Simulation summary

- tetragonal As2Ru2Sr in I4/mmm: DFT (PBE) density of states within about 0.2 eV of the Fermi level 0.339 states/eV per atom
- Sn2SSe3 in P-3m1, P-3m1 order with 12% unlike pairs: r2SCAN+D3(BJ) density 5.512 g/cm³, mean distance to the nearest neighbour 2.670 Å, lattice constant a 3.785 Å, lattice constant c 24.60 Å